Calculations on Cl replacing Se (site 2 of 8) in V9Se8 (space group P1, #1) (on 1 of 16 sublattice sites) with r²SCAN+SOC yield an electronic density of states near the Fermi level (within about 0.4 eV) of 0.588 states/eV per atom.

Calculations on Ti replacing Zr (8-fold site) in MnZr5Sb3 (space group P6_3/mcm, #193) (on 1 of 20 sublattice sites) with r2SCAN (remark: doubtful) yield a total magnetic moment per cell of 9.818 μ_B.

Calculations on a neutral Hf-on-Rh antisite in Al2Cu2NiRhHf2 (space group P-4m2, #115) (pure-element reservoirs, 32-atom supercell) with PBEsol yield a ΔEf of 3.6 eV.

Calculations on Sc5Sb4S (1 0 0) (space group I4/mmm, #139) (film thickness 8.1 Å) with PBEsol yield a surface energy σ of 1.1 J/m^2.

Calculations on Ni3MnBa4As4N2 (space group P1, #1) with r2SCAN (remark: doubtful) yield an atomic volume of 22 Å³ per atom.

With PBEsol, we obtain for Ga2Co4Ca3 (1 1 0) (space group C2/m, #12) (film thickness 7.6 Å) an electronic density of states near the Fermi level (within about 0.2 eV) of 0.890 states/eV per atom, a degree of spin polarisation around EF of -28.71 % and a largest local magnetic moment (spin contribution) of 1.065 μ_B.

With HSE12, we obtain for a (100) slab of NiRb2Sb2 (thickness ≈ 7 Å, indices referred to the ordered cell, P substituted for the outermost Sb) a valence band maximum below the vacuum level of 2.5 eV.

With r2SCAN, we obtain for a neutral K vacancy (site 1 of 2) in K3ZrNb2O9 (space group P-3m1) (30-atom cell, from the pure elements) a ΔEf of 5.2 eV.

Calculations on a (001) slab of Co4SrGe6 (thickness ≈ 8 Å, indices referred to the ordered cell, Si substituted for the outermost Ge) with r2SCAN yield an electron affinity of 4.2 eV.

Calculations on Al2Mn (0 1 0) (space group Fddd, #70) (film thickness 7.9 Å) with PET-OMat-S (machine-learned potential) yield a surface energy σ of 2.0 J/m^2.

Calculations on V2NiCu (space group P4/mmm) with r2SCAN yield an electronic density of states near the Fermi level (within about 0.4 eV) of 0.976 states/eV per atom.

Calculations on a neutral S vacancy defect (5-fold site) in Sn4S5 (space group I4/m, #87) (36-atom simulation cell, S-rich chemical potentials) with PBEsol yield a ΔEf of 0.9 eV.

Calculations on WPd2 (space group I4/mmm) with r²SCAN-L yield an electronic density of states near the Fermi level (within about 0.4 eV) of 0.683 states/eV per atom.

Calculations on a neutral Nb-on-Sc antisite in Pd6NbSc (space group P4/mmm, #123) (pure-element reservoirs, 32-atom supercell) with HSE06 (remark: doubtful: it includes the strain energy of another functional's geometry) yield a ΔEf of 3.4 eV.

With PBE0, we obtain for orthorhombic iron disilicide a theoretical width of the largest electronic gap close to EF of 2.357 eV and a theoretical HOMO-LUMO gap of 2.357 eV. When FeSi2 (Cmce) is measured, the band gap is 0.85 eV (orthorhombic β, 298 K, direct).

With r2SCAN, we obtain for GaSeS (space group P1, #1) a theoretical width of the largest electronic gap close to EF of 1.134 eV and a theoretical HOMO-LUMO gap of 1.134 eV.